Crystal; System; Theory; Remark; Result
amorphous oxide with a metal composition of In:Ga:Zn = 1:3:2; "O atom (bonded to 2 Ga and 1 Zn; 2.60 Å from the defect) at an O vacancy with one H 2.5 Å away (charge -1; as H on metal; the missing O was bonded to 2 In, 1 Ga and 1 Zn; the metals nearest to the vacant site are In at 1.8 Å, In at 1.9 Å, Ga at 2.3 Å, Zn at 2.5 Å and Zn at 3.7 Å)"; LAK on r2SCAN geometries; "such values missed their lab check; a learned potential made the glass; metals trap two of the electrons, and in HSE06 such forms are almost never as stable as charge +1"; ¹⁷O NMR quadrupolar coupling parameter C_Q -4.44 MHz
amorphous In-Ga-O with In:Ga = 1:5; "O atom (neighbours Ga at 1.88 Å (which has 4 O), Ga at 1.90 Å (4 O), Ga at 1.93 Å (4 O); 3.81 Å from the defect) at an O vacancy (charge +2; the missing O was bonded to 3 Ga; nearest metals Ga at 1.7 Å, Ga at 2.1 Å, Ga at 2.2 Å, Ga at 2.5 Å and Ga at 3.3 Å)"; r2SCAN meta-GGA; "such values missed their lab check; a learned potential made the glass"; "¹⁷O NMR quadrupolar coupling parameter C_Q 4.65 MHz; η_Q 0.32"